r²SCAN on HSE06 geometries predicts that Fe on Ti's site in rutile TiO2 (space group P42/mnm) (charge +1, spin 3/2, about C2v symmetry, nucleus: Ti with 6 O at 1.92 to 2.02 Å, 2.94 Å from the atom with the most spin, mean of 2 alike) (remark: hardly checked against measurements for such a metal; this charge is never the stable one; the ground state is unsure; in a test radical the isotropic part was over 25% off the all-electron value) has a ⁴⁷Ti Fermi contact term a_iso of -3.08 MHz and a ⁴⁷Ti anisotropic hyperfine coupling b (A∥ = a + 2b) of -0.46 MHz.